* CoNb2Se6 in C2/m: r²SCAN+rVV10 average distance from Nb to its 7 nearest neighbors 2.630 Å